## CdHg4Te5 [Imm2], (100) surface, 4.6 Å film
DFT-r2SCAN results
ionization energy: 5.3 eV

## BaNiO3 (11-20) surface [P63mc, no. 186], film thickness 11.2 Å
DFT-PBEsol results
ionization energy: 4.7 eV

## SrCaSn (110) surface [F-43m, no. 216], film thickness 16.3 Å
DFT-HSE06 results
ionization energy: 3.4 eV

## Li2Cu2TiS4 [I-42m], (001) surface, 5.6 Å film
HISS results
ionization energy: 4.8 eV

## NiTa2O6 (001) surface [P42/mnm, no. 136], film thickness 4.5 Å
DFT-r2SCAN results
ionization energy: 8.0 eV

## Sn2Ge2S3Se5, two-dimensional crystal
DFT-r2SCAN results
remark: doubtful
ionization energy: 6.4 eV

## CsAsF4 (100) surface [C2, no. 5], film thickness 19.0 Å
DFT-r2SCAN results
ionization energy: 7.1 eV

## ZnV2O6 (110) surface [Amm2, no. 38], film thickness 5.6 Å
OFR2 results
ionization energy: 7.4 eV

## EuTiO3Cl [C2/m], (110) surface, 10.7 Å film
DFT-HSE06 results
ionization energy: 7.6 eV

## Pb4O2SBr2 [C2/m], (010) surface, 6.1 Å film
DFT-r2SCAN results
ionization energy: 5.2 eV

## Cs2Zn2STe2 (110) surface [C2/m, no. 12], film thickness 8.2 Å
PBEsol+D3(BJ) results
ionization energy: 3.9 eV

## Li2O (110) surface [P42/mnm, no. 136], film thickness 9.1 Å
sX-LDA results
ionization energy: 4.4 eV

## CsRb4I5 (11-20) surface [R-3m, no. 166], film thickness 7.8 Å
DFT-PBEsol results
ionization energy: 5.1 eV

## NaFeF3 [Pnma], (100) surface, 5.7 Å film
HISS results
remark: doubtful: this k-mesh is coarse for a metal
ionization energy: 6.3 eV

## WMoS2Se2, two-dimensional crystal
DFT-HSE06 results
remark: doubtful
ionization energy: 5.6 eV

## Ba2Fe2OSe2F2 (100) surface [I4/mmm, no. 139], film thickness 4.1 Å
DFT-HSE06 results
ionization energy: 5.0 eV

## MgY2F8 (001) surface [C2/m, no. 12], film thickness 4.3 Å
TASK results
ionization energy: 9.9 eV

## SiP2, sheet
r²SCAN+D3(BJ) results
ionization energy: 6.0 eV

## Hg2Zn3S2Te3 [Imm2], (010) surface, 4.2 Å film
AM05 results
ionization energy: 4.7 eV

## Ca2AgAuAs2, slab model of the (11-20) surface, with a thickness of about 9 Å
DFT-HSE06 results
remark: doubtful: this k-mesh is coarse for a metal
ionization energy: 4.3 eV

## AgCd2AlSe4 [I-42m], (100) surface, 6.0 Å film
DFT-HSE06 results
ionization energy: 6.4 eV

## SiBiTe3, sheet
DFT-HSE06 results
ionization energy: 5.8 eV

## RbTlCdSe2 (010) surface [C2/m, no. 12], film thickness 6.6 Å
PBEsol+D3(BJ) results
ionization energy: 3.9 eV

## ZnBi2F12 [P-1, no. 2], two-dimensional crystal, 2-layer-thick film
rVV10 results
ionization energy: 10.6 eV

## WMoS2Te2, As substituting for S (next to 1 Mo and 2 W) in a sheet, 1 in every 12 substituted
DFT-HSE06 results
remark: doubtful
ionization energy: 4.8 eV

## Cu2SnCl6, two-dimensional crystal
DFT (LDA) results
ionization energy: 6.4 eV

## Sb4SeTe5, two-dimensional crystal
r²SCAN+rVV10 results
ionization energy: 5.0 eV

## CdHgS2 [R3m], (11-20) surface, 6.2 Å film
DFT-PBEsol results
ionization energy: 5.7 eV

## Rb3AuI2 [I4/mmm], (100) surface, 10.2 Å film
WC results
ionization energy: 4.7 eV

## RbUAuSe3 (110) surface [Cmcm, no. 63], film thickness 4.0 Å
DFT-PBEsol results
ionization energy: 3.7 eV

## RaI4 (100) surface [P-1, no. 2], film thickness 5.8 Å
DFT-HSE06 results
ionization energy: 6.9 eV

## Zn4SSe3 [Cm], (010) surface, 5.9 Å film
BEEF-vdW results
ionization energy: 6.0 eV